PBE predicts that Tl2SiF6 (Fm-3m) has a direction-averaged hole mass m_h (harmonic mean) of 1.202 m_e.
LDA gives SrMg3O4 (Pm-3m) a calculated bandgap energy of 2.2 eV.
PBEsol gives cubic perovskite LiBaF3 (+1% uniaxial deformation along [001]) a mean atomic volume of 12 Å³/atom.
PBE gives ScAlN2 (P3m1) an effective mass of electrons of 1.08 m_e.